Within r2SCAN+SOC, a sulfur substitutional on nitrogen (S_N) in Sc4Ge2N (#139) (1 in 5) is found to have a density of electronic states g(E) within roughly 0.4 eV on either side of the Fermi level of 0.637 states/eV per atom. NbCo4Ni (#216) was studied in DFT (LDA), where its density of electronic states g(E) within roughly 0.4 eV on either side of the Fermi level equals 1.562 states/eV per atom, its spin polarization ratio near the Fermi energy equals -51.68 % and its highest spin moment of any atom equals 0.950 μB. A neutral gold vacancy (V_Au) in Mg2RhAu (#225) (32-atom cell) was studied in DFT-r2SCAN, where its density of electronic states g(E) within roughly 0.4 eV on either side of the Fermi level equals 0.357 states/eV per atom. Ti3VC3 (Cmcm) was studied in r2SCAN+D3(BJ) (remark: doubtful: the average over energy may be far from the value at the Fermi level itself, and can even change the other way), where its density of electronic states g(E) within roughly 0.4 eV on either side of the Fermi level equals 0.422 states/eV per atom. Within DFT-PBEsol, a chlorine substitutional on sulfur (Cl_S) (site 1 of 2) in Zr6B2CS3 (#2) (1 in 9) is found to have a density of electronic states g(E) within roughly 0.4 eV on either side of the Fermi level of 0.339 states/eV per atom. Pt3CuNiAl3 (#107) was studied in SOGGA11, where its density of electronic states g(E) within roughly 0.4 eV on either side of the Fermi level equals 0.457 states/eV per atom. Within r2SCAN+D3(BJ)-ATM, Ag2CuAl (#12) is found to have a density of electronic states g(E) within roughly 0.4 eV on either side of the Fermi level of 0.296 states/eV per atom. Within r2SCAN+SOC, a niobium substitutional on uranium (Nb_U) in AlB2-type uranium diboride (1 in 12) is found to have a density of electronic states g(E) within roughly 0.4 eV on either side of the Fermi level of 0.938 states/eV per atom. Ni substituting for Pd (6-fold site) in Pd7ZnAs2Te2 (C2/m) (1 in 28) was studied in DFT-HSE06, where its density of electronic states g(E) within roughly 0.4 eV on either side of the Fermi level equals 0.322 states/eV per atom. Within DFT-PBEsol, a zirconium substitutional on titanium (Zr_Ti) (14-fold site) in Ti3SiC (#63) (1 in 18) is found to have a density of electronic states g(E) within roughly 0.4 eV on either side of the Fermi level of 0.602 states/eV per atom. Within DFT (LDA), Pd7Ag5 (#25) is found to have a density of electronic states g(E) within roughly 0.4 eV on either side of the Fermi level of 0.868 states/eV per atom. HfWSi (#62) was studied in SCAN+rVV10, where its density of electronic states g(E) within roughly 0.4 eV on either side of the Fermi level equals 0.366 states/eV per atom. Within r2SCAN+SOC, a neutral platinum self-interstitial (Pt_i) in La2Pt3InGa4 (#115) (30-atom cell) is found to have a density of electronic states g(E) within roughly 0.4 eV on either side of the Fermi level of 0.470 states/eV per atom. Within rev-vdW-DF2, neutral antisite hafnium on the iridium sublattice (Hf_Ir) in ScHfIrPd (#216) (32-atom cell) is found to have a density of electronic states g(E) within roughly 0.4 eV on either side of the Fermi level of 0.788 states/eV per atom. A neutral boron vacancy (V_B) (10-fold site) in Mn6B2Si (#71) (36-atom cell) was studied in HSE12, where its density of electronic states g(E) within roughly 0.4 eV on either side of the Fermi level equals 0.290 states/eV per atom, its spin polarization ratio near the Fermi energy equals -15.62 %, its total magnetization of the cell equals 72.04 μB and its highest spin moment of any atom equals 3.327 μB. Within DFT-HSE06, a germanium substitutional on aluminum (Ge_Al) in Y6Al2O (#225) (12.5% Ge) is found to have a density of electronic states g(E) within roughly 0.4 eV on either side of the Fermi level of 0.766 states/eV per atom.